Computed values

| formula | system | functional | remark | result |
|---|---|---|---|---|
| missing O atom near the interface of amorphous Al2O3 with amorphous SiO2 | 0.5 Å into the amorphous SiO2 from interface 1, total charge +2, reaction: H in the O vacancy + H on a nearby anion → the vacancy + H2 | DFT-r2SCAN | one path at one site in one model; an end point may not be fully relaxed; the products have a lower arrangement; not checked against measurements | E_TS − E_FS 0.21 eV; reaction energy ΔE_r (E_FS − E_IS) 1.26 eV |
| (101)-oriented α-cristobalite SiO2 with 4.9 single surface silanol groups per square nanometer | etch step (*CH2)2(*O)SiF + HF(g) + H2O(g) → (*CH2)2SiF2 + *OH + H2O(g) (HF breaking the Si-O back bond, with H2O as the proton's relay; CH2 in place of two of the site's O neighbours), 1.63 nm² cell | RPBE//r2SCAN+rVV10 | r2SCAN+rVV10 missed its lab check on barriers; a higher saddle may lie on the way; a lower path may exist; the saddle covers only a later part of the step; the saddle covers only part of the step | activation energy of the reverse reaction starting from the adsorbed products 2.08 eV |
| hydroxylated β-Ga2O3(010) surface (5.8 terminal OH nm⁻², 5.8 bridging OH nm⁻²) | reaction O-In(NMe2)2* + H2O → O-In(NMe2)(OH)* + HNMe2 (co-reactant's ligand exchange; following O-H* + In(NMe2)3 → O-In(NMe2)2* + HNMe2; the grafted In is bonded to one O and two OH of the surface), 1.37 nm² cell | HSE06-D3(BJ)//r2SCAN+rVV10 | r2SCAN+rVV10 missed its lab check on barriers; a barrierless path may exist; a higher saddle may lie on the way; the saddle covers only a later part of the step; the saddle covers only part of the step | reverse reaction barrier relative to the adsorbed product state 0.00 eV |
| a Si dangling bond (backed by three C) near the interface of Al2O3 on 4H-SiC(0001) | 0.9 Å into the 4H-SiC from interface 1, the Si face, (0001), of 4H-SiC against Al2O3, total charge +1, reaction: Si-H → bare Si + H in a nearby bond | DFT-r2SCAN | one path at one site in one model; the end is hardly a minimum; the same calculation in HSE06 missed its lab check | E_TS − E_FS 0.02 eV |